r2SCAN run on Ca1 F5 Nb1 O1 (space group I4mm, #107) finished: enthalpy of formation = -3.6 eV/atom
r2SCAN run on In2 K1 Mg3 (space group P6/mmm, #191) finished: atomic volume = 29 Å³/atom
r2SCAN run on Cl6 Cu3 Ho1 (space group P31m, #157) finished: optical dielectric constant = 3.46, lowest optical phonon frequency at Γ = 37 cm⁻¹, highest Γ-point phonon frequency including LO–TO splitting = 317 cm⁻¹, average frequency of the IR-active modes = 61 cm⁻¹
r2SCAN run on Li2IrGa3 (space group P-3m1) finished: magnetic moment = 0.0 μ_B/atom